According to mBJ, C5 Si4 Ti1 in R3m (+2% biaxial strain in (0001), no Poisson relaxation) (remark: doubtful) has a hole mass (harmonic mean over directions) of 1.742 m_e.
According to PBE, Hf1 Mg1 O12 Sc6 in C2 ((001)-plane biaxial strain: -0.5%) (remark: doubtful) has a hole mass (harmonic mean over directions) of 2.977 m_e.
At the PBE level, Li1 P1 Se2 in Cc ((100)-plane biaxial strain: +1.6%) shows a hole mass (harmonic mean over directions) of 0.718 m_e, an energy relative to the unstrained cell of 1.769 meV/atom and a mean in-plane stress, positive in tension of 0.814 GPa.
At the MS2 level, Al4 As1 P3 in Pm shows a hole mass (harmonic mean over directions) of 0.429 m_e.
At the PBE level, LaAgHf2O6 in P4/mmm (remark: doubtful) shows a hole mass (harmonic mean over directions) of 1.753 m_e.
According to PBEsol, Mg2HfZrO6 in P4/mmm (remark: doubtful) has a hole mass (harmonic mean over directions) of 1.615 m_e.
According to r²SCAN, ZrSiC2 in P63mc has a hole mass (harmonic mean over directions) of 0.739 m_e.
At the PBE level, HfSn3O8 in R-3m (remark: doubtful) shows a hole mass (harmonic mean over directions) of 3.054 m_e.